compound  space group  case  method  remark  result
In2AlAs2Sb  Imm2  (010) surface, 8.6 Å film  LDA  -  ionization potential (IP) 4.9 eV
SnGeO4  I41md  (110) surface, 9.2 Å film  HSE06@PBE  -  CBM depth below vacuum 6.1 eV
rhombohedral Al3Ga2Sb5(11-20) surface  R3m  slab thickness = 4.4 Å  GGA-PBE  -  CBM depth below vacuum 3.8 eV
monoclinic Al8Se5S3  Pm  Sn_Al defect (site 7 of 8), 1 out of 16  LDA  doubtful: it includes the strain energy of another functional's geometry  substitution energy 1.6 eV